Computed values

[r2SCAN+U] LaMoO4 (lanthanum molybdenum oxide) in C2/c, #15, (010) slab: E_vac − E_VBM = 4.74 eV
[r2SCAN+rVV10] YInTe3 (yttrium indium telluride) in R3m, #160, (11-20) slab: E_vac − E_VBM = 5.29 eV